Computed values

Crystal & Case & Functional & Remark & Result \\
\hline
amorphous HfO2 surface with an OH density of 6.7 nm⁻² & reaction O-H* + GaMe3 → O-GaMe2* + CH4 (GaMe3 = trimethylgallium) at a full inhibitor layer of aniline (bound by aniline + OH* → C6H6N* + H2O; 4.2 per nm²), surface cell area 1.19 nm² & r2SCAN+rVV10 & one patch of a glass that a learned potential made & H–C distance of the forming or breaking bond in the activated complex 1.35 Å; Ga–O distance of the forming or breaking bond in the activated complex 2.03 Å; O–H distance of the forming or breaking bond in the activated complex 1.30 Å; Ga–C distance of the forming or breaking bond in the activated complex 2.16 Å \\
clean TiN(100) & reaction Co(iPr-amd)2 → C16H33CoN4* + H* (by C-H scission, with the H going to the surface's N; Co(iPr-amd)2 = bis(N,N'-diisopropylacetamidinato)cobalt), in-plane cell area 1.78 nm², pressure of the gas 10 Pa & transition-state theory on rev-vdW-DF2//r2SCAN+rVV10 & this method missed its lab check on sticking probabilities; the adsorbed molecule has a nearly broken bond; the product can fall back, so it assumes a further step that takes 1 s & log10 of the site-normalized net reaction rate in s⁻¹ at 150 °C, with competing channels neglected -14.0; log10 of the site-normalized net reaction rate in s⁻¹ at 250 °C, with competing channels neglected -11.7; log10 of the site-normalized net reaction rate in s⁻¹ at 350 °C, with competing channels neglected -10.1; log10 of the site-normalized net reaction rate in s⁻¹ at 450 °C, with competing channels neglected -9.2 \\